DFT results

r2SCAN+SOC gives SnSiP3 (Pnma) (remark: The undoped crystal's own electrons and holes change the coefficient by 10 μV/K or more up to 10²¹ per cm³ at 300 K, up to 10²¹ at 600 K and up to 10²¹ at 900 K, and the second set's often at heavier doping and lower temperature too. Those values, of which some even have their sign reversed, hang on the overlap, and on giving electrons and holes the same relaxation time. r2SCAN can close a real gap. HSE06 gives these bands no gap) a S_undoped(900 K) of -3 μV/K.
r2SCAN+rVV10 predicts that HgZnSeS (#160) has a per-axis rms displacement of Hg atoms from equilibrium at 298 K of 0.187 angstrom, a per-axis rms displacement of Zn atoms from equilibrium at 298 K of 0.134 angstrom, a per-axis rms displacement of Se atoms from equilibrium at 298 K of 0.121 angstrom and a per-axis rms displacement of S atoms from equilibrium at 298 K of 0.140 angstrom.
r²SCAN predicts that Mn2Pd6Au (#69) has a V_zz(Au) of -7.34 ×10²¹ V/m² and an asymmetry parameter of the electric field gradient at Au of 0.15.
r²SCAN gives MnAu3Zn5 (P63/mcm) an Au quadrupolar coupling constant C_Q (absolute value) of 175 MHz and a position of the highest-frequency peak in the gold NQR spectrum of 96.7 MHz.
r²SCAN gives CrMnRhGe (#216) a shear modulus of 42.4 GPa, an E of 116 GPa and a universal anisotropy index A^U of 12.
r2SCAN with HSE06 band edges gives B_i in CsTaB2O6 (#31) (in the growth limit that most favours this defect) (remark: further charges may be stable) an E_form at the VBM (q = +3) of -8.44 eV, an E_form at the VBM (q = +2) of -4.93 eV and an E_form at the VBM (q = +1) of -1.23 eV.
r2SCAN shifted to the HSE06 gap+SOC gives CsBi (P21/c) an energy at which direct absorption first reaches 10 per micrometre of 0.93 eV.
r2SCAN+rVV10 predicts that Y2Au2Bi (#127) has a V_zz(Au) of 11.3 ×10²¹ V/m², an asymmetry parameter of the electric field gradient at Au of 0.70, an Au quadrupolar coupling constant C_Q (absolute value) of 150 MHz and a position of the highest-frequency peak in the gold NQR spectrum of 80.8 MHz.
r2SCAN with HSE06 band edges predicts that Bi_i in Bi2Si3O9 (#176) (remark: further charges may be stable) has a (−1/−2) double acceptor level below the conduction band of 0.35 eV.
r²SCAN predicts that MgCoIr (#74) has a V_zz(Ir) of -26.4 ×10²¹ V/m², an asymmetry parameter of the electric field gradient at Ir of 0.30, an Ir quadrupolar coupling constant C_Q (absolute value) of 520 MHz and a position of the highest-frequency peak in the iridium NQR spectrum of 264 MHz.
r²SCAN gives EuIr2Ge2 (#139) an Ir quadrupolar coupling constant C_Q (absolute value) of 17.9 MHz and a position of the highest-frequency peak in the iridium NQR spectrum of 8.95 MHz.
r2SCAN+SOC predicts that ZrI2 (#31) (remark: The undoped crystal's own electrons and holes change the coefficient by 10 μV/K or more up to 10¹⁸ per cm³ at 300 K, up to 10²⁰ at 600 K and up to 10²⁰ at 900 K, and the second set's often at heavier doping and lower temperature too. Those values, of which some even have their sign reversed, hang on the gap, and on giving electrons and holes the same relaxation time. r2SCAN usually makes a gap too narrow. HSE06 gives these bands a gap of 0.65 eV) has a S_undoped(300 K) of -1 μV/K.